{"compound": "Ga3AlAs4", "space_group": "P3m1", "system": "uniaxial strain ε = +3.6% along [0001]", "method": "GFN1-xTB (tight binding)", "E_strain [meV per atom]": 9.588, "axial stress under uniaxial loading (tensile positive) [GPa]": 3.574}
{"compound": "MgZn2O3", "space_group": "Cmc21", "system": "(010) biaxial strain, ε∥ = +2%, ε⊥ = 0", "method": "rigid-ion Morse (force field)", "E_strain [meV per atom]": 8.206, "average of the two in-plane principal stresses (tension taken as positive) [GPa]": 5.346}
{"compound": "SiGe", "space_group": "Pmma", "system": "+5.4% [010]/[100] shear strain", "method": "PBEsol", "E_strain [meV per atom]": 8.091, "shearing stress [GPa]": 2.149}
{"compound": "tetragonal strontium magnesium molybdate", "system": "uniaxial strain ε = +1.2% along [100]", "method": "PET-OMat-S (machine-learned potential)", "E_strain [meV per atom]": 1.015, "axial stress under uniaxial loading (tensile positive) [GPa]": 2.141}
{"compound": "Cd4S2SeTe", "space_group": "R3m", "system": "biaxially strained by -1% in the (0001) plane", "method": "PBEsol", "E_strain [meV per atom]": 1.694, "average of the two in-plane principal stresses (tension taken as positive) [GPa]": -0.849}
{"compound": "wurtzite CdS", "space_group": "P63mc", "system": "+1.6% biaxial strain in the (0001) plane, other dimensions held", "method": "LDA", "E_strain [meV per atom]": 5.100, "average of the two in-plane principal stresses (tension taken as positive) [GPa]": 2.308}
{"compound": "copper gallium oxide", "space_group": "R3m", "system": "biaxially strained by +1.2% in the (10-10) plane", "method": "SevenNet-l3i5 (machine-learned potential)", "E_strain [meV per atom]": 1.133, "average of the two in-plane principal stresses (tension taken as positive) [GPa]": 1.244}
{"compound": "GeSi2N4", "space_group": "P21/m", "system": "uniaxial strain ε = +2% along [010]", "method": "PBEsol", "remark": "doubtful", "E_strain [meV per atom]": 5.863}
{"compound": "HfZrSeS3O2", "system": "sheet, -2% biaxial strain in its plane", "method": "PET-OMat-S (machine-learned potential)", "E_strain [meV per atom]": 6.713, "average in-plane stress (tensile positive) [N/m]": -2.519}
{"compound": "GeSi3O8", "space_group": "P2/m", "system": "biaxially strained by +2% in the (001) plane", "method": "rigid-ion Morse (force field)", "E_strain [meV per atom]": 12.26, "average of the two in-plane principal stresses (tension taken as positive) [GPa]": 11.13}
{"compound": "Sr2BiTaO6", "space_group": "Amm2", "system": "+2% biaxial strain in the (010) plane, other dimensions held", "method": "PBEsol", "E_strain [meV per atom]": 4.630, "average of the two in-plane principal stresses (tension taken as positive) [GPa]": 2.430}
{"compound": "ScInO3", "space_group": "R3c", "system": "biaxially strained by -1% in the (10-10) plane", "method": "r2SCAN", "E_strain [meV per atom]": 2.075, "average of the two in-plane principal stresses (tension taken as positive) [GPa]": -2.729}
{"compound": "SnSi3O8", "space_group": "C2", "system": "-1.5% uniaxial strain along [010]", "method": "rigid-ion Morse (force field)", "E_strain [meV per atom]": 0.243, "axial stress under uniaxial loading (tensile positive) [GPa]": -0.325}
{"compound": "ScGaN2", "space_group": "C2/m", "system": "biaxially strained by +2% in the (001) plane", "method": "LDA", "E_strain [meV per atom]": 9.786, "average of the two in-plane principal stresses (tension taken as positive) [GPa]": 7.380}
{"compound": "Cd3HgS4", "space_group": "P3m1", "system": "uniaxial strain ε = +2% along [11-20]", "method": "MACE-MPA-0+D3(BJ) (machine-learned potential)", "E_strain [meV per atom]": 0.918, "axial stress under uniaxial loading (tensile positive) [GPa]": 0.587}
{"compound": "Ag3Cu3Sn2", "space_group": "Pm", "system": "biaxially strained by -1.5% in the (001) plane", "method": "revPBE", "remark": "doubtful", "E_strain [meV per atom]": 3.423}